crystal  system  method  remark  result
HCOOH(ads) → HCO(ads) + OH(ads) on Ru(0001) at an acac precoverage of 2.5 nm⁻²  1.59 nm² cell, acac: acetylacetonate  harmonic transition-state theory on RPBE//rev-vdW-DF2  the reactant is unbound in this method, so this means little  log10(k1/s⁻¹), forward step, T = 200 °C 13.0; log10(k1/s⁻¹), forward step, T = 300 °C 13.1; log10(k1/s⁻¹), forward step, T = 400 °C 13.1
the reaction CH3CH(CH2)NH2* → CH2CH(CH2)NH2* + H* on Al-terminated NiAl(100)  -  harmonic transition-state theory on RPBE//rev-vdW-DF2  -  log10(k1/s⁻¹), forward step, T = 200 °C -3.6; log10(k1/s⁻¹), forward step, T = 300 °C -0.8; log10(k1/s⁻¹), forward step, T = 400 °C 1.1; common logarithm of the rate constant of the back reaction in s⁻¹ per site, at 300 °C and unit coverages -2.5
reaction IrH(CO)4* + O* → IrH(CO)3* + CO2* on Ir(111) precovered with 7.4 O per nm²  A = 1.61 nm²  harmonic transition-state theory on rev-vdW-DF2  this method missed its lab check on clean surfaces' barriers; an adsorbed state may be short-lived; the barrier may be too low, as DFT didn't follow the whole path; DFT didn't follow the whole path; an earlier saddle may be higher; may be too fast, as any rise to the separated fragments isn't counted  log10 of the forward rate constant in s⁻¹ at 200 °C, per site at unit coverages 5.3; log10 of the forward rate constant in s⁻¹ at 300 °C, per site at unit coverages 6.6; log10 of the forward rate constant in s⁻¹ at 400 °C, per site at unit coverages 7.5
Si2H6* dissociation to 2 SiH3* on NiSi(111) (mixed Ni/Si termination) with a PF3 coverage of 2.6 nm⁻²  A = 1.16 nm²  harmonic transition-state theory on optB88-vdW//rev-vdW-DF2  the same calculation in rev-vdW-DF2 missed its lab check on clean surfaces' barriers; the surface itself rearranges; the layer rearranges into a higher form than its reference, and a lower one may exist  log10(k1/s⁻¹), forward step, T = 200 °C 2.6; log10(k1/s⁻¹), forward step, T = 300 °C 4.0; log10(k1/s⁻¹), forward step, T = 400 °C 5.1; common logarithm of the rate constant of the back reaction in s⁻¹ per site, at 300 °C and unit coverages -7.3
reaction Cu(P(CH3)3)(Cp)* → Cu(P(CH3)3)* + (Cp)* on Al/Cu-terminated θ-CuAl2(101)  -  harmonic transition-state theory on RPBE//rev-vdW-DF2  a bond is so stretched that an adsorbate may be little more than its pieces; the saddle has no imaginary mode on a rigid slab  log10(k1/s⁻¹), forward step, T = 200 °C 11.3; log10(k1/s⁻¹), forward step, T = 300 °C 11.5; log10(k1/s⁻¹), forward step, T = 400 °C 11.6
the reaction RhCl(CO)2* → RhCl(CO)* + CO* on Rh(111) precovered with 11.9 Al per nm²  1.01 nm² cell  harmonic transition-state theory on RPBE//rev-vdW-DF2  a bond is so stretched that an adsorbate may be little more than its pieces; an adsorbed state may be short-lived; it may split as it lands; the search may have missed a lower arrangement of the layer; may be too fast, as any rise to the separated fragments isn't counted  log10(k1/s⁻¹), forward step, T = 200 °C 5.0; log10(k1/s⁻¹), forward step, T = 300 °C 6.4; log10(k1/s⁻¹), forward step, T = 400 °C 7.3
SiH2Br2* dissociation to SiHBr2* and H* on Mo/Si-terminated t-MoSi2(110)  -  harmonic transition-state theory on RPBE//rev-vdW-DF2  it probably has a faster way to split; no saddle was found on the path  log10(k1/s⁻¹), forward step, T = 200 °C 12.9; log10(k1/s⁻¹), forward step, T = 300 °C 13.0; log10(k1/s⁻¹), forward step, T = 400 °C 13.0; common logarithm of the rate constant of the back reaction in s⁻¹ per site, at 300 °C and unit coverages 12.3; log10 of the reactive uptake coefficient per gas-surface collision at T = 300 °C 0.0
cyclo[C(CH2CH3)CH2CH2CH2CH]_ads → cyclo[C(CH2CH3)CH2CH2CHCH]_ads + H_ads at the Co/Si-terminated CoSi2(110) surface  -  harmonic transition-state theory on rev-vdW-DF2  this method missed its lab check on barriers  log10(k1/s⁻¹), forward step, T = 200 °C 6.3; log10(k1/s⁻¹), forward step, T = 300 °C 7.5; log10(k1/s⁻¹), forward step, T = 400 °C 8.3; common logarithm of the rate constant of the back reaction in s⁻¹ per site, at 300 °C and unit coverages 9.4; log10 of the reactive uptake coefficient per gas-surface collision at T = 300 °C -1.0
reaction Mo(PhMe)2* → Mo(PhMe)* + PhMe* on Mo(110) precovered with 9.1 O per nm²  A = 1.75 nm²  harmonic transition-state theory on rev-vdW-DF2  this method missed its lab check on clean surfaces' barriers; includes a transfer of charge that depends on the cell, and is probably overstated; the barrier may be too high, as the path starts above the reactants' lowest state; the path may rise further; only an estimate, as no saddle converged; may be too fast, as any rise to the separated fragments isn't counted  log10(k1/s⁻¹), forward step, T = 200 °C -4.1; log10(k1/s⁻¹), forward step, T = 300 °C -1.4; log10(k1/s⁻¹), forward step, T = 400 °C 0.6
Br loss from SiBr3Cl* to give SiBr2Cl* and Br* on the Si-terminated (210) facet of HfSi (axis convention b < c < a)  -  harmonic transition-state theory on rev-vdW-DF2  this method missed its lab check on barriers  log10(k1/s⁻¹), forward step, T = 200 °C 11.7; log10(k1/s⁻¹), forward step, T = 300 °C 11.9; log10(k1/s⁻¹), forward step, T = 400 °C 12.0; common logarithm of the rate constant of the back reaction in s⁻¹ per site, at 300 °C and unit coverages -9.8; log10 of the reactive uptake coefficient per gas-surface collision at T = 300 °C 0.0
decomposition of SiH3Cl* to SiH2Cl* + H* over silicon-terminated NbSi2(10-12) with preadsorbed iodine (5.2 atoms/nm²)  A = 1.53 nm²  harmonic transition-state theory on r²SCAN+rVV10//rev-vdW-DF2  the same calculation in rev-vdW-DF2 missed its lab check on clean surfaces' barriers; the saddle has no imaginary mode on a rigid slab; the layer rearranges into a higher form than its reference, and a lower one may exist; getting through the layer probably has a higher barrier  log10(k1/s⁻¹), forward step, T = 200 °C 10.3; log10(k1/s⁻¹), forward step, T = 300 °C 10.4; log10(k1/s⁻¹), forward step, T = 400 °C 10.5; common logarithm of the rate constant of the back reaction in s⁻¹ per site, at 300 °C and unit coverages 7.0; log10 of the reactive sticking probability at 300 °C, assuming no blocking by the layer -1.2
splitting of RuH2(PF3)4* into RuH2(PF3)3* and PF3* on the aluminum-terminated (100) face of RuAl already carrying 13.6 adsorbed hydrogen atoms per square nanometer  A = 1.61 nm²  harmonic transition-state theory on rev-vdW-DF2  this method missed its lab check on clean surfaces' barriers; an adsorbed state may be short-lived; it may split as it lands; only an estimate, as no saddle converged; may be too fast, as any rise to the separated fragments isn't counted  log10(k1/s⁻¹), forward step, T = 200 °C 9.5; log10(k1/s⁻¹), forward step, T = 300 °C 10.4; log10(k1/s⁻¹), forward step, T = 400 °C 11.0
step NH3* + Br* -> NH2* + HBr* over Sc/Si-terminated ScSi(010), axes c < a < b  -  harmonic transition-state theory on r²SCAN+rVV10//rev-vdW-DF2  the same calculation in rev-vdW-DF2 missed its lab check on barriers; a lower minimum lies just before the saddle  log10 of the forward rate constant in s⁻¹ at 200 °C, per site at unit coverages -14.9; log10 of the forward rate constant in s⁻¹ at 300 °C, per site at unit coverages -10.1; log10 of the forward rate constant in s⁻¹ at 400 °C, per site at unit coverages -6.8
elementary step CNH* + * → CN* + H* on Ni2Al3(10-11) with Al termination  -  harmonic transition-state theory on RPBE//rev-vdW-DF2  -  log10(k1/s⁻¹), forward step, T = 200 °C -1.2; log10(k1/s⁻¹), forward step, T = 300 °C 1.4; log10(k1/s⁻¹), forward step, T = 400 °C 3.2; common logarithm of the rate constant of the back reaction in s⁻¹ per site, at 300 °C and unit coverages -0.9
the reaction Al(CH3)2F* → Al(CH3)2* + F* on Al-terminated D023-ZrAl3(110)  -  harmonic transition-state theory on RPBE//rev-vdW-DF2  -  log10(k1/s⁻¹), forward step, T = 200 °C 9.0; log10(k1/s⁻¹), forward step, T = 300 °C 9.8; log10(k1/s⁻¹), forward step, T = 400 °C 10.4; common logarithm of the rate constant of the back reaction in s⁻¹ per site, at 300 °C and unit coverages 11.1; log10 of the reactive uptake coefficient per gas-surface collision at T = 300 °C -2.1
Si2Cl6* → 2 SiCl3* on Si-terminated NiSi2(111) with 5.2 CH2CHCH2/nm² preadsorbed  A = 1.15 nm²  harmonic transition-state theory on optB88-vdW//rev-vdW-DF2  the same calculation in rev-vdW-DF2 missed its lab check on clean surfaces' barriers; the surface itself rearranges; the layer has a lower arrangement that the search missed; the barrier may be too high, as the path starts above the reactants' lowest state; the layer rearranges into a higher form than its reference, and a lower one may exist; the search may have missed a lower arrangement of the layer; the barrier may be too low, as DFT didn't follow the whole path; may be too fast, as any rise to the separated fragments isn't counted  log10(k1/s⁻¹), forward step, T = 200 °C -60.8; log10(k1/s⁻¹), forward step, T = 300 °C -48.1; log10(k1/s⁻¹), forward step, T = 400 °C -39.1
*NHN → *NH + *N over Pt(111)  -  harmonic transition-state theory on optB88-vdW//rev-vdW-DF2  the same calculation in rev-vdW-DF2 missed its lab check on barriers  log10(k1/s⁻¹), forward step, T = 200 °C -6.5; log10(k1/s⁻¹), forward step, T = 300 °C -3.1; log10(k1/s⁻¹), forward step, T = 400 °C -0.7; common logarithm of the rate constant of the back reaction in s⁻¹ per site, at 300 °C and unit coverages -8.1
reaction HfH(cyclo[CCHCHCHCH])(Cp)* → HfH(cyclo[CCHCHCHCH])* + (Cp)* on Hf/N-terminated HfN(100)  -  harmonic transition-state theory on r²SCAN+rVV10//rev-vdW-DF2  the same calculation in rev-vdW-DF2 missed its lab check on barriers  log10(k1/s⁻¹), forward step, T = 200 °C 5.3; log10(k1/s⁻¹), forward step, T = 300 °C 6.7; log10(k1/s⁻¹), forward step, T = 400 °C 7.7; common logarithm of the rate constant of the back reaction in s⁻¹ per site, at 300 °C and unit coverages 9.2
reaction AlH2(N(CH3)3)* → AlH(N(CH3)3)* + H* on Al/Cu-terminated η2-CuAl(001) (axes b < c < a)  -  harmonic transition-state theory on RPBE//rev-vdW-DF2  -  log10(k1/s⁻¹), forward step, T = 200 °C 7.3; log10(k1/s⁻¹), forward step, T = 300 °C 8.4; log10(k1/s⁻¹), forward step, T = 400 °C 9.2; common logarithm of the rate constant of the back reaction in s⁻¹ per site, at 300 °C and unit coverages 8.5